DFT results

With r2SCAN+rVV10 on rescaled r2SCAN geometries, we obtain for the bound C–vacancy pair, with the vacancy on the Si site, in pentatitanium trisilicide (Ti5Si3) (P63/mcm, hexagonal) (remark: not checked against measurements) a log10 of the vacancy-to-host-atom ratio at which half of the carbon is trapped at 100 °C of -4.9, a log10 of the vacancy-to-host-atom ratio at which half of the carbon is trapped at 400 °C of -3.3 and a log10 of the vacancy-to-host-atom ratio at which half of the carbon is trapped at 800 °C of -2.5.
With PBEsol on rescaled r2SCAN geometries, we obtain for C trapped at a vacancy of N in Ta4N5 (I4/m) (the lowest of the inequivalent N sites) (remark: not checked against measurements) a log10 of the vacancy-to-host-atom ratio at which half of the carbon is trapped at 100 °C of -62.5, a log10 of the vacancy-to-host-atom ratio at which half of the carbon is trapped at 400 °C of -34.9 and a log10 of the vacancy-to-host-atom ratio at which half of the carbon is trapped at 800 °C of -22.1.